{"formula": "amorphous Al2O3 on an amorphous InGaZnO4 substrate", "case": "Al atom (bonded to 4 O at 1.68 to 1.87 Å; 3.0 Å from the defect's centre; 1.9 Å into the amorphous Al2O3 from the interface) at an O vacancy with added S (charge +6; 0.9 Å into the amorphous InGaZnO4 from the interface) in a stack", "xc": "PBEsol ΔSCF on HSE06 geometries", "remark": "atoms' shifts narrowly missed their lab check; one small model of the interface; includes a wider rearrangement of the stack; an unsure alignment; atoms move off their sites; the frozen core made Al's shifts 12% off in test molecules", "Al 2p core-level shift relative to the same atom in the defect-free structure [eV]": 1.22, "initial-state Al 2p binding energy shift relative to the same atom in the defect-free structure [eV]": 1.22, "final-state (screening) contribution to the Al 2p binding energy shift relative to the same atom in the defect-free structure [eV]": 0.00}
{"formula": "alpha-Al2O3", "case": "La-on-Al substitution neighboring a Cl-on-O substitution, charge +1, atom: Al with 5 O at 1.78 to 2.01 Å and 1 Cl at 2.14 Å, 2.1 Å from the defect", "xc": "r2SCAN ΔSCF", "remark": "such values missed their lab check, which had only other elements", "EB(Al 2p) − EB(Al 2p, perfect crystal) [eV]": 0.37, "initial-state component of the aluminum 2p XPS chemical shift, referenced to the defect-free host [eV]": 0.49, "final-state relaxation contribution to the Al 2p BE shift from the perfect-lattice value [eV]": -0.12}
{"formula": "rhombohedral LaAlO3", "sg": "R-3c", "case": "Bi on Al's site, charge +2, atom: Al with 6 O at 1.86 to 1.91 Å, 3.9 Å from the defect", "xc": "PBEsol ΔSCF on r2SCAN geometries", "remark": "such values missed their lab check, which had only other elements", "EB(Al 2p) − EB(Al 2p, perfect crystal) [eV]": 0.23}
{"formula": "Al2O3 on GaN(0001)", "case": "Al atom (bonded to 1 H at 1.61 Å and 4 O at 1.83 to 1.99 Å; bonded to the added H; 4.7 Å into the amorphous Al2O3 from the interface at the Ga face (0001) of GaN) at interstitial H (charge -1; 4.2 Å into the amorphous Al2O3 from the interface at the Ga face (0001) of GaN) in a stack", "xc": "r2SCAN ΔSCF on HSE06 geometries", "remark": "atoms' shifts narrowly missed their lab check; one small model of the interface; the glass has partly ordered; the frozen core made Al's shifts 12% off in test molecules", "Al 2p XPS peak shift toward higher binding energy from the average position inside the amorphous Al2O3 before the defect is introduced [eV]": -1.04}
{"formula": "Al0.25Ga0.75N coherently grown on (0001)-oriented GaN", "case": "Al atom (bonded to 1 H at 1.76 Å and 4 N at 1.93 to 2.00 Å; bonded to the added H; 1.6 Å into the Al0.25Ga0.75N from the interface at the Ga face (0001) of GaN) at interstitial H (charge -1; 2.3 Å into the Al0.25Ga0.75N from the interface at the Ga face (0001) of GaN) in a stack", "xc": "r2SCAN ΔSCF on HSE06 geometries", "remark": "atoms' shifts narrowly missed their lab check; one small model of the interface; the alloy is an ordered stand-in; the frozen core made Al's shifts 12% off in test molecules", "Al 2p core-level shift relative to the same atom in the defect-free structure [eV]": -0.63}